First-principles data

compound; symmetry; functional; result
CoSb2-type RhP2; -; r2SCAN meta-GGA; "ratio of the largest to the smallest principal lattice thermal conductivity at room temperature calculated with r2SCAN 1.2; minimum over directions of the r2SCAN lattice thermal conductivity (LTC) at room temperature 39.26 W/(m K); mean fractional phonon linewidth ⟨Γ/ω⟩ at room temperature from r²SCAN 0.3 %; κ_L along the highest-κ direction at room temperature (r2SCAN, BTE) 46.22 W/(m K); phonon mean free path at 50% cumulative lattice thermal conductivity at room temperature (BTE, r2SCAN) 157.3 nm; κ_L (avg., isotopically pure, 300 K, r2SCAN-BTE) 43.48 W/(m K)"
Li4BaP2; R-3m; r2SCAN meta-GGA; "ratio of the largest to the smallest principal lattice thermal conductivity at room temperature calculated with r2SCAN 1.3; minimum over directions of the r2SCAN lattice thermal conductivity (LTC) at room temperature 2.61 W/(m K); average relative linewidth ⟨Γ/ω⟩ at room temperature from the r2SCAN phonon Boltzmann equation 2.7 %; κ_L along the highest-κ direction at room temperature (r2SCAN, BTE) 3.39 W/(m K); phonon mean free path at 50% cumulative lattice thermal conductivity at room temperature (BTE, r2SCAN) 25.9 nm; κ_L (avg., isotopically pure, 300 K, r2SCAN-BTE) 3.17 W/(m K)"
AlN; -; r2SCAN meta-GGA; "ratio of the largest to the smallest principal lattice thermal conductivity at room temperature calculated with r2SCAN 1.1; minimum over directions of the r2SCAN lattice thermal conductivity (LTC) at room temperature 311.96 W/(m K); average relative linewidth ⟨Γ/ω⟩ at room temperature from the r2SCAN phonon Boltzmann equation 0.2 %; κ_L along the highest-κ direction at room temperature (r2SCAN, BTE) 349.64 W/(m K); phonon mean free path at 50% cumulative lattice thermal conductivity at room temperature (BTE, r2SCAN) 272.6 nm; κ_L (avg., isotopically pure, 300 K, r2SCAN-BTE) 337.40 W/(m K)"